Relaxed structures from a DFT study of As on Ge's site at the perfect screw dislocation in Ge (Fd-3m)

They can include metastable forms and reference structures, such as a clean host or a free molecule. Learned potentials proposed many of the starting structures, and made any amorphous part.

The defect in the dipole's cell (AsGe575, net moment 0.8 μB), relaxed in r2SCAN:
576
Lattice="21.2816 -19.7002 2.0054 20.7081 19.7002 -2.014 0 0 16.0607" pbc="T T T"
Ge 30.151 10.282 -0.963
Ge 13.865 6.899 -0.659
Ge 27.809 7.04 -0.71
Ge 13.87 9.358 -0.729
Ge 27.824 9.492 -0.733
Ge 16.188 10.196 -0.583
Ge 16.189 12.655 -0.562
Ge 25.484 13.595 -0.595
Ge 18.551 6.132 -0.481
Ge 25.501 6.194 -0.523
Ge 20.863 6.979 -0.461
Ge 20.854 9.438 -0.515
Ge 23.17 10.286 -0.549
Ge 23.166 12.747 -0.512
Ge 18.501 13.501 -0.483
Ge 18.482 15.96 -0.364
Ge 23.207 2.882 -0.3
Ge 18.586 3.675 -0.33
Ge 20.787 16.816 -0.332
Ge 20.727 19.271 -0.093
Ge 16.451 0.375 -0.025
Ge 40.826 0.394 -0.039
Ge 14.194 -0.48 0.061
Ge 5.844 0.477 0.074
Ge 36.112 3.605 0.083
As 32.25 3.857 0.118
Ge 25.752 -3.665 0.414
Ge 14.118 -2.942 0.383
Ge 30.102 0.529 0.366
Ge 5.719 2.924 0.352
Ge 28.07 -2.82 0.564
Ge 8.049 3.671 0.61
Ge 11.837 -3.872 0.674
Ge 8.048 6.15 0.722
Ge 11.821 -6.291 0.76
Ge 30.456 -6.971 0.864
Ge 10.358 9.419 1.002
Ge 31.309 9.575 1.041
Ge 9.461 -6.962 1.1
Ge 10.363 6.952 1.083
Ge 31.256 7.158 1.07
Ge 32.769 -6.163 1.211
Ge 12.694 10.195 1.228
Ge 32.757 -3.678 1.304
Ge 28.936 6.314 1.313
Ge 26.664 10.303 1.322
Ge 7.067 -2.769 1.439
Ge 12.758 2.793 1.403
Ge 15.051 6.101 1.399
Ge 17.364 9.393 1.44
Ge 24.342 9.474 1.445
Ge 26.669 12.769 1.365
Ge 15.002 13.502 1.412
Ge 35.08 -2.903 1.516
Ge 28.772 3.892 1.463
Ge 17.371 6.935 1.499
Ge 24.342 7.014 1.493
Ge 19.679 10.238 1.49
Ge 19.672 12.696 1.519
Ge 21.984 13.543 1.518
Ge 4.754 -3.638 1.56
Ge 15.074 3.639 1.561
Ge 22.031 6.163 1.559
Ge 21.958 16 1.645
Ge 10.763 -0.567 1.675
Ge 19.757 2.85 1.715
Ge 26.559 2.91 1.669
Ge 22.059 3.704 1.702
Ge 34.967 -0.429 1.753
Ge 26.622 0.444 1.936
Ge 37.304 0.361 1.898
Ge 17.542 -0.458 2.044
Ge 24.367 -0.412 2.012
Ge 2.299 0.436 1.964
Ge 12.979 0.369 1.977
Ge 19.843 0.397 1.994
Ge 6.982 -0.335 2.103
Ge 20.073 -16.851 2.228
Ge 37.164 2.806 2.171
Ge 22.369 -15.988 2.27
Ge 22.229 -3.71 2.307
Ge 17.596 -2.914 2.282
Ge 22.328 -13.53 2.416
Ge 19.95 -7.011 2.439
Ge 22.265 -6.166 2.449
Ge 15.29 -3.756 2.392
Ge 24.533 -2.857 2.353
Ge 4.554 3.741 2.368
Ge 15.34 -13.641 2.547
Ge 17.662 -12.783 2.461
Ge 24.64 -12.686 2.498
Ge 17.644 -10.319 2.524
Ge 24.634 -10.227 2.537
Ge 19.962 -9.471 2.476
Ge 15.302 -6.211 2.53
Ge 26.953 -6.924 2.618
Ge 10.628 -2.889 2.621
Ge 26.95 -9.382 2.679
Ge 29.302 -3.654 2.695
Ge 9.209 3.012 2.741
Ge 32.256 3.922 2.746
Ge 12.97 -9.479 2.758
Ge 12.987 -7.031 2.755
Ge 29.291 -6.127 2.813
Ge 9.11 0.603 3.037
Ge 30.079 0.627 3.001
Ge 32.471 6.325 2.984
Ge 30.137 10.339 3.111
Ge 33.975 -7.049 3.216
Ge 8.292 -6.115 3.186
Ge 11.55 6.111 3.161
Ge 8.315 -3.644 3.29
Ge 31.609 -2.888 3.346
Ge 30.032 3.047 3.343
Ge 11.557 3.642 3.314
Ge 13.864 9.397 3.289
Ge 27.817 9.517 3.328
Ge 13.873 6.93 3.362
Ge 27.797 7.06 3.37
Ge 16.187 10.216 3.42
Ge 16.177 12.679 3.431
Ge 25.481 13.582 3.412
Ge 36.265 -3.728 3.528
Ge 18.546 6.121 3.533
Ge 25.49 6.21 3.513
Ge 20.853 9.431 3.498
Ge 23.168 10.277 3.467
Ge 23.165 12.736 3.5
Ge 18.495 13.513 3.525
Ge 3.552 -2.839 3.625
Ge 16.267 2.814 3.63
Ge 20.858 6.972 3.554
Ge 18.474 15.973 3.641
Ge 38.583 -2.912 3.652
Ge 18.579 3.663 3.686
Ge 25.467 3.754 3.675
Ge 20.781 16.823 3.679
Ge 23.188 2.887 3.755
Ge 38.533 -0.452 3.867
Ge 27.949 -0.343 3.892
Ge 33.937 0.397 3.901
Ge 40.836 0.398 3.939
Ge 20.706 19.278 3.938
Ge 3.391 -0.395 3.96
Ge 21.001 -0.429 4.034
Ge 16.312 0.367 3.998
Ge 23.281 0.432 4.01
Ge 13.993 -0.494 4.112
Ge 5.647 0.46 4.052
Ge 23.535 -16.812 4.248
Ge 18.804 -16.034 4.22
Ge 18.762 -3.737 4.307
Ge 21.066 -2.884 4.284
Ge 31.748 -0.567 4.306
Ge 36.04 3.654 4.292
Ge 18.832 -13.579 4.442
Ge 21.15 -12.729 4.433
Ge 18.788 -6.195 4.441
Ge 25.738 -3.645 4.426
Ge 14.118 -2.94 4.399
Ge 33.71 2.83 4.408
Ge 5.727 2.922 4.365
Ge 25.811 -13.504 4.508
Ge 21.136 -10.268 4.485
Ge 16.478 -9.491 4.549
Ge 23.456 -9.423 4.529
Ge 16.474 -7.032 4.523
Ge 23.449 -6.961 4.482
Ge 28.053 -2.779 4.549
Ge 14.147 -12.783 4.629
Ge 25.769 -6.113 4.58
Ge 28.131 -12.687 4.685
Ge 14.16 -10.326 4.7
Ge 28.129 -10.23 4.701
Ge 11.783 -3.679 4.653
Ge 8 3.86 4.663
Ge 11.777 -6.155 4.768
Ge 8.005 6.279 4.752
Ge 30.464 -6.988 4.885
Ge 30.458 -9.448 4.959
Ge 10.364 9.426 5.018
Ge 10.359 6.967 5.091
Ge 31.302 7.055 5.054
Ge 31.333 9.499 5.051
Ge 9.449 -6.912 5.159
Ge 32.818 -6.294 5.212
Ge 32.827 -3.872 5.284
Ge 29.001 6.193 5.324
Ge 12.693 10.208 5.272
Ge 7.078 -2.813 5.424
Ge 12.773 2.754 5.449
Ge 15.051 6.087 5.412
Ge 17.364 9.393 5.443
Ge 26.641 10.335 5.352
Ge 26.648 12.788 5.395
Ge 15.016 13.481 5.434
Ge 35.102 -2.92 5.545
Ge 28.963 3.717 5.472
Ge 17.37 6.932 5.511
Ge 24.33 7.02 5.524
Ge 24.331 9.479 5.471
Ge 19.681 10.238 5.501
Ge 19.675 12.699 5.524
Ge 21.991 13.548 5.528
Ge 4.761 -3.659 5.562
Ge 15.086 3.619 5.582
Ge 22.022 6.169 5.581
Ge 21.968 16.008 5.65
Ge 9.083 0.552 5.679
Ge 19.741 2.853 5.741
Ge 26.657 2.924 5.673
Ge 22.038 3.712 5.738
Ge 35.181 -0.445 5.824
Ge 37.448 0.374 5.936
Ge 26.818 0.474 5.923
Ge 17.537 -0.461 6.012
Ge 6.866 -0.384 5.967
Ge 24.504 -0.395 6.024
Ge 2.298 0.433 6.023
Ge 19.819 0.397 5.986
Ge 12.866 0.326 6.145
Ge 20.007 -16.848 6.199
Ge 37.255 2.818 6.24
Ge 22.329 -15.998 6.255
Ge 22.243 -3.694 6.327
Ge 17.588 -2.915 6.29
Ge 22.326 -13.54 6.426
Ge 15.284 -3.764 6.412
Ge 24.554 -2.842 6.38
Ge 4.545 3.738 6.363
Ge 17.654 -12.758 6.476
Ge 24.641 -12.696 6.512
Ge 17.648 -10.299 6.541
Ge 19.966 -9.458 6.495
Ge 19.958 -6.999 6.458
Ge 15.302 -6.22 6.538
Ge 22.274 -6.154 6.467
Ge 15.333 -13.593 6.583
Ge 24.63 -10.237 6.55
Ge 26.948 -6.954 6.625
Ge 9.213 2.879 6.606
Ge 12.974 -9.488 6.74
Ge 26.956 -9.421 6.685
Ge 12.979 -7.029 6.719
Ge 29.271 -3.666 6.676
Ge 32.491 3.65 6.703
Ge 29.273 -6.136 6.818
Ge 10.628 -3.016 6.788
Ge 31.731 -0.614 6.944
Ge 32.522 6.122 6.918
Ge 10.732 -0.608 7.066
Ge 30.157 10.283 7.116
Ge 8.266 -6.1 7.235
Ge 31.623 -3.028 7.215
Ge 11.53 6.104 7.167
Ge 33.976 -7.035 7.282
Ge 11.517 3.632 7.294
Ge 27.815 7.05 7.332
Ge 13.871 9.358 7.298
Ge 27.825 9.5 7.311
Ge 8.274 -3.637 7.352
Ge 30.196 2.898 7.44
Ge 13.866 6.9 7.369
Ge 16.191 10.193 7.431
Ge 16.195 12.648 7.442
Ge 25.48 13.599 7.446
Ge 36.288 -3.762 7.537
Ge 25.509 6.2 7.52
Ge 20.852 9.442 7.519
Ge 23.167 10.29 7.491
Ge 23.162 12.751 7.523
Ge 18.505 13.499 7.538
Ge 3.572 -2.842 7.628
Ge 18.55 6.136 7.553
Ge 20.862 6.982 7.578
Ge 38.594 -2.919 7.674
Ge 16.282 2.823 7.661
Ge 18.585 3.678 7.715
Ge 25.526 3.744 7.684
Ge 18.491 15.956 7.651
Ge 20.794 16.815 7.689
Ge 33.878 0.322 7.811
Ge 23.223 2.889 7.76
Ge 38.556 -0.466 7.925
Ge 20.742 19.27 7.922
Ge 3.533 -0.393 7.978
Ge 20.98 -0.427 8.025
Ge 27.853 -0.391 8.042
Ge 16.451 0.376 8.009
Ge 23.281 0.431 7.98
Ge 40.835 0.398 7.978
Ge 14.195 -0.481 8.095
Ge 5.849 0.471 8.1
Ge 23.519 -16.808 8.244
Ge 18.861 -16.023 8.257
Ge 18.756 -3.731 8.319
Ge 21.061 -2.881 8.296
Ge 30.07 0.557 8.322
Ge 36.088 3.621 8.336
Ge 21.153 -12.724 8.442
Ge 25.751 -3.666 8.443
Ge 14.119 -2.942 8.416
Ge 5.724 2.92 8.368
Ge 18.838 -13.568 8.451
Ge 25.812 -13.505 8.529
Ge 21.142 -10.266 8.498
Ge 23.459 -9.423 8.542
Ge 16.466 -7.035 8.541
Ge 23.45 -6.964 8.497
Ge 18.781 -6.191 8.456
Ge 33.781 2.74 8.546
Ge 14.145 -12.776 8.65
Ge 16.473 -9.494 8.57
Ge 25.771 -6.128 8.591
Ge 28.069 -2.82 8.588
Ge 8.053 3.668 8.631
Ge 14.146 -10.308 8.718
Ge 28.125 -10.215 8.746
Ge 11.838 -3.873 8.708
Ge 8.049 6.147 8.75
Ge 28.124 -12.668 8.75
Ge 11.825 -6.293 8.797
Ge 30.46 -6.978 8.893
Ge 30.462 -9.443 8.975
Ge 31.358 6.947 9.025
Ge 10.358 9.413 9.032
Ge 31.366 9.418 9.048
Ge 10.362 6.948 9.112
Ge 9.467 -6.962 9.163
Ge 32.777 -6.181 9.241
Ge 32.786 -3.704 9.335
Ge 28.996 6.28 9.314
Ge 12.694 10.185 9.259
Ge 12.754 2.791 9.433
Ge 29.023 3.863 9.424
Ge 15.048 6.102 9.43
Ge 26.669 10.3 9.364
Ge 26.669 12.767 9.404
Ge 15.025 13.439 9.437
Ge 7.065 -2.772 9.482
Ge 17.366 6.94 9.529
Ge 24.351 7.014 9.534
Ge 17.358 9.399 9.468
Ge 24.344 9.475 9.484
Ge 19.673 10.242 9.521
Ge 19.667 12.699 9.549
Ge 4.749 -3.635 9.595
Ge 35.13 -2.98 9.556
Ge 15.067 3.64 9.593
Ge 22.038 6.165 9.596
Ge 21.978 13.547 9.55
Ge 10.761 -0.567 9.71
Ge 26.734 2.916 9.677
Ge 21.952 16.004 9.677
Ge 35.047 -0.54 9.797
Ge 19.768 2.853 9.758
Ge 22.076 3.705 9.753
Ge 37.354 0.351 9.936
Ge 24.382 -0.402 10.044
Ge 2.311 0.436 9.984
Ge 12.978 0.367 10.01
Ge 19.845 0.399 10.03
Ge 26.643 0.45 9.967
Ge 17.544 -0.458 10.078
Ge 6.98 -0.337 10.139
Ge 20.075 -16.844 10.212
Ge 37.368 2.807 10.22
Ge 22.372 -15.985 10.269
Ge 22.237 -3.703 10.338
Ge 17.596 -2.916 10.315
Ge 22.325 -13.528 10.441
Ge 15.289 -3.762 10.424
Ge 24.542 -2.849 10.383
Ge 4.565 3.741 10.38
Ge 17.66 -12.77 10.492
Ge 24.638 -12.686 10.525
Ge 19.966 -9.465 10.508
Ge 19.955 -7.005 10.469
Ge 22.269 -6.161 10.48
Ge 15.341 -13.615 10.592
Ge 17.649 -10.309 10.557
Ge 24.634 -10.226 10.565
Ge 26.955 -6.925 10.646
Ge 15.302 -6.219 10.563
Ge 26.951 -9.383 10.707
Ge 29.314 -3.659 10.717
Ge 10.625 -2.892 10.655
Ge 12.986 -9.503 10.786
Ge 12.989 -7.051 10.787
Ge 29.294 -6.131 10.838
Ge 9.203 3.011 10.771
Ge 32.615 3.6 10.845
Ge 30.104 0.589 10.963
Ge 32.573 6.072 10.956
Ge 9.107 0.602 11.072
Ge 30.186 10.226 11.124
Ge 33.979 -7.063 11.25
Ge 8.297 -6.128 11.238
Ge 11.547 6.109 11.192
Ge 8.315 -3.651 11.336
Ge 30.252 2.984 11.345
Ge 11.551 3.64 11.343
Ge 13.861 9.394 11.324
Ge 31.632 -2.907 11.363
Ge 13.869 6.928 11.394
Ge 27.844 7.02 11.381
Ge 27.841 9.48 11.35
Ge 25.476 13.584 11.444
Ge 36.317 -3.82 11.544
Ge 25.525 6.195 11.538
Ge 20.848 9.434 11.529
Ge 16.187 10.206 11.46
Ge 23.163 10.281 11.497
Ge 16.181 12.663 11.48
Ge 23.16 12.74 11.532
Ge 18.541 6.126 11.563
Ge 20.855 6.975 11.583
Ge 18.495 13.506 11.563
Ge 38.609 -2.936 11.679
Ge 3.546 -2.835 11.658
Ge 16.261 2.812 11.659
Ge 18.57 3.666 11.714
Ge 25.584 3.738 11.689
Ge 18.478 15.964 11.683
Ge 20.781 16.82 11.718
Ge 23.265 2.888 11.781
Ge 38.583 -0.479 11.89
Ge 27.98 -0.354 11.911
Ge 34.064 0.264 11.921
Ge 3.387 -0.391 11.993
Ge 16.308 0.364 12.029
Ge 23.298 0.432 12.044
Ge 40.876 0.388 11.965
Ge 20.71 19.274 11.981
Ge 13.99 -0.5 12.143
Ge 21.012 -0.426 12.066
Ge 5.643 0.464 12.084
Ge 23.553 -16.81 12.249
Ge 18.941 -16.027 12.256
Ge 18.766 -3.736 12.338
Ge 21.072 -2.882 12.315
Ge 31.798 -0.573 12.263
Ge 36.274 3.626 12.283
Ge 14.114 -2.948 12.43
Ge 5.717 2.925 12.395
Ge 18.844 -13.572 12.471
Ge 25.812 -13.504 12.533
Ge 21.158 -12.721 12.465
Ge 21.144 -10.262 12.516
Ge 23.453 -6.958 12.512
Ge 18.79 -6.195 12.472
Ge 25.745 -3.645 12.453
Ge 16.482 -9.497 12.587
Ge 23.462 -9.419 12.559
Ge 16.476 -7.037 12.556
Ge 25.773 -6.113 12.608
Ge 28.064 -2.787 12.571
Ge 34.073 2.647 12.579
Ge 14.175 -12.797 12.667
Ge 28.131 -12.689 12.713
Ge 14.168 -10.341 12.739
Ge 28.128 -10.233 12.73
Ge 11.78 -3.693 12.683
Ge 7.994 3.859 12.694
Ge 11.779 -6.173 12.794
Ge 8.002 6.279 12.782
Ge 30.46 -6.995 12.915
Ge 30.456 -9.454 12.988
Ge 31.368 6.855 13.072
Ge 10.356 6.965 13.122
Ge 10.36 9.425 13.051
Ge 31.374 9.365 13.085
Ge 9.473 -6.991 13.18
Ge 32.814 -6.309 13.243
Ge 32.826 -3.891 13.315
Ge 12.689 10.205 13.307
Ge 15.047 6.086 13.443
Ge 29.025 6.153 13.357
Ge 26.649 10.319 13.365
Ge 26.653 12.775 13.414
Ge 7.072 -2.806 13.455
Ge 12.766 2.753 13.479
Ge 29.12 3.684 13.485
Ge 17.366 6.932 13.546
Ge 24.339 7.013 13.536
Ge 17.36 9.394 13.485
Ge 24.335 9.473 13.491
Ge 19.678 10.238 13.535
Ge 15.015 13.461 13.49
Ge 4.756 -3.657 13.595
Ge 35.152 -3.07 13.553
Ge 15.079 3.618 13.61
Ge 22.027 6.167 13.601
Ge 19.672 12.698 13.563
Ge 21.987 13.549 13.562
Ge 9.078 0.554 13.713
Ge 26.764 2.906 13.714
Ge 22.05 3.708 13.738
Ge 21.964 16.008 13.689
Ge 35.278 -0.654 13.799
Ge 19.748 2.851 13.753
Ge 37.487 0.339 13.944
Ge 17.536 -0.464 14.04
Ge 6.86 -0.378 14.002
Ge 19.819 0.395 14.012
Ge 26.854 0.458 13.954
Ge 24.525 -0.395 14.055
Ge 2.299 0.434 14.063
Ge 20.124 -16.855 14.219
Ge 12.862 0.324 14.173
Ge 37.471 2.806 14.218
Ge 22.406 -15.995 14.28
Ge 17.586 -2.92 14.319
Ge 15.282 -3.771 14.442
Ge 22.25 -3.693 14.356
Ge 24.563 -2.842 14.409
Ge 4.549 3.741 14.407
Ge 22.339 -13.537 14.455
Ge 17.666 -12.763 14.518
Ge 24.65 -12.691 14.541
Ge 19.971 -9.458 14.528
Ge 19.961 -6.999 14.489
Ge 22.278 -6.153 14.497
Ge 15.353 -13.628 14.618
Ge 17.654 -10.303 14.577
Ge 24.635 -10.234 14.58
Ge 15.298 -6.23 14.569
Ge 9.205 2.88 14.641
Ge 26.959 -9.419 14.716
Ge 26.948 -6.955 14.655
Ge 29.264 -3.669 14.703
Ge 12.972 -9.505 14.766
Ge 12.973 -7.042 14.752
Ge 29.27 -6.137 14.847
Ge 10.628 -3.019 14.813
Ge 31.705 -0.608 14.9
Ge 10.73 -0.61 15.094
Ge 34.049 2.59 15.146
Ge 8.27 -6.114 15.232
Ge 31.609 -3.017 15.231
Ge 11.528 6.104 15.2
Ge 32.476 6.194 15.183
Ge 33.97 -7.037 15.319
Ge 11.514 3.632 15.326
Ge 8.275 -3.647 15.366
Ge 36.287 -3.787 15.604
Ge 33.922 0.194 15.644
Ge 38.589 -2.929 15.716
Ge 3.569 -2.84 15.663
Ge 16.282 2.821 15.683
Ge 30.021 2.899 15.679
Ge 25.506 3.736 15.671
Ge 38.547 -0.475 15.964
Ge 3.528 -0.391 16.018
Ge 23.28 0.425 16.003
Ge 20.978 -0.432 16.051
Ge 27.872 -0.388 16.087
Ge 23.528 -16.809 16.298
Ge 19.014 -16.025 16.268
Ge 18.753 -3.736 16.348
Ge 21.06 -2.886 16.324
Ge 18.864 -13.575 16.482
Ge 21.169 -12.719 16.475
Ge 21.15 -10.263 16.529
Ge 23.453 -6.963 16.529
Ge 18.777 -6.198 16.486
Ge 25.813 -13.502 16.562
Ge 16.463 -9.508 16.603
Ge 23.465 -9.42 16.573
Ge 16.459 -7.044 16.572
Ge 25.773 -6.127 16.622
Ge 14.13 -12.8 16.7
Ge 28.125 -12.665 16.782
Ge 14.124 -10.317 16.752
Ge 28.125 -10.212 16.778
Ge 30.461 -9.438 17.007
